Calculated properties

Compound  Space group  System  Method  Remark  E_f [eV]
Mg4AlNbO8  F-43m  neutral Mg vacancy, 56-atom cell, from the pure elements  SCAN+rVV10  doubtful: it includes the strain energy of another functional's geometry  8.74
Pt2Pu  Fd-3m, No. 227  neutral Pu vacancy (V_Pu), supercell size: 24 atoms, chemical potential limit: Pt-rich  DFT-LDA  doubtful: it includes the strain energy of another functional's geometry  0.30
Al4PdRu3  Pmmm, No. 47  neutral Pd antisite on the Al site (Pd_Al) (next to 6 Al, 2 Pd and 6 Ru), supercell size: 32 atoms, reference: pure elements  PET-MAD-S 1.6 (machine-learned potential)  -  2.74
B6V2W  P6/mmm, No. 191  neutral W antisite on the vanadium site (W_V), supercell size: 27 atoms, reference: pure elements  SevenNet-0 (machine-learned potential)  -  1.49
Al4Ga3P7  R3, No. 146  neutral P antisite on the Al site (P_Al) (site 2 of 2), supercell size: 28 atoms, reference: pure elements  PET-OMat-S+D3(BJ) (machine-learned potential)  -  2.92
CaNa2O7P2  P-1, No. 2  neutral P vacancy (V_P) (site 1 of 2), supercell size: 48 atoms, reference: pure elements  SOGGA  doubtful: it includes the strain energy of another functional's geometry  15.22
NbSi2Zr2  P4/mbm, No. 127  neutral H at an interstitial site (H_i), supercell size: 30 atoms, reference: pure elements  HSE06 hybrid DFT  doubtful: it includes the strain energy of another functional's geometry  -1.00
CdCsN3O6  R3, No. 146  neutral interstitial N (N_i), supercell size: 33 atoms, reference: pure elements  SevenNet-l3i5 (machine-learned potential)  -  1.21
C4MoTi3  R-3m, No. 166  neutral Ti antisite on the Mo site (Ti_Mo), supercell size: 32 atoms, reference: pure elements  MACE-MPA-0 (machine-learned potential)  -  -2.09
Pb5SnSe3Te3  Cm  neutral Sn-on-Te antisite (site 1 of 3), 36-atom cell, from the pure elements  r2SCAN meta-GGA  -  2.17
F6LiSrZn  P312, No. 149  neutral interstitial Li (Li_i), supercell size: 27 atoms, reference: pure elements  PET-MAD-S 1.6 (machine-learned potential)  -  -6.07
α-cristobalite GeO2  -  neutral interstitial O (O_i), supercell size: 24 atoms, chemical potential limit: O-rich  DFT-LDA  doubtful: it includes the strain energy of another functional's geometry  1.02
Fe3TaV2  P4/mmm, No. 123  neutral vanadium vacancy (Vac_V), supercell size: 24 atoms, reference: pure elements  DFT (PBEsol)  doubtful: the cells may be in different spin or electronic states, so their differences needn't come from the stated change  2.87
MgSc2Pt2  P4/mbm  neutral Sc vacancy, 30-atom cell, from the pure elements  SevenNet-l3i5 (machine-learned potential)  -  2.87
CuPt8Y3  P1, No. 1  neutral Pt vacancy (V_Pt) (site 4 of 4), supercell size: 36 atoms, reference: pure elements  HSE06 hybrid DFT  doubtful: it includes the strain energy of another functional's geometry  2.19
PdS4Zr2  I41/amd, No. 141  neutral Zr antisite on the Pd site (Zr_Pd), supercell size: 28 atoms, reference: pure elements  DFT-LDA  doubtful: it includes the strain energy of another functional's geometry  -1.04
GaTi3  Pm-3n, No. 223  neutral H at an interstitial site (H_i), supercell size: 32 atoms, chemical potential limit: Ga-rich  r2SCAN meta-GGA  -  -0.51
Co2In3Zr3  P31m, No. 157  neutral In antisite on the Co site (In_Co), supercell size: 24 atoms, reference: pure elements  r2SCAN meta-GGA  -  0.58
CaCo2GeSi  I4mm, No. 107  neutral Ge vacancy (V_Ge), supercell size: 25 atoms, reference: pure elements  r2SCAN+SOC  -  3.48
AuAg8In3  P3m1  neutral Au-on-Ag antisite (site 7 of 8), 48-atom cell, from the pure elements  SevenNet-0 (machine-learned potential)  -  -0.22
NOTi6  R-3, No. 148  neutral Ti vacancy (V_Ti), supercell size: 32 atoms, reference: pure elements  DFT (PBEsol)  -  3.37
Ba2Cu3PdSb4  P-4m2, No. 115  neutral Ba vacancy (V_Ba), supercell size: 30 atoms, reference: pure elements  r2SCAN meta-GGA  -  3.99
BGa4InP6  P3m1, No. 156  neutral P antisite on the Ga site (P_Ga) (site 3 of 4), supercell size: 48 atoms, reference: pure elements  MACE-MPA-0 (machine-learned potential)  -  1.97
F6Mn2Sn  P-31m, No. 162  neutral F vacancy (V_F), supercell size: 27 atoms, reference: pure elements  DFT-LDA  doubtful: it includes the strain energy of another functional's geometry  5.35